First-principles data

3C-gallium(III) phosphide, zirconium on the gallium site, charge -1, spin 1, about Td symmetry, nucleus: P with 4 Ga at 2.35 to 2.37 Å, 4.53 Å from the atom with the most spin, mean of 12 alike by hybrid DFT (HSE06) (remark: the isotropic part lacks core polarization) => ³¹P Fermi contact hyperfine constant -1.52 MHz, axial hyperfine parameter b of phosphorus-31 (with A∥ = a + 2b) 0.49 MHz
cubic indium(III) phosphide (F-43m, No. 216), germanium on the phosphorus site, charge 0, spin 1/2, about C1 symmetry, nucleus: P with 4 In at 2.55 to 2.58 Å, 4.13 Å from the atom with the most spin by DD-PBE0 on HSE06 geometries (remark: sensitive to the k-mesh; the isotropic part lacks core polarization) => ³¹P Fermi contact hyperfine constant 15.6 MHz, axial hyperfine parameter b of phosphorus-31 (with A∥ = a + 2b) 15.8 MHz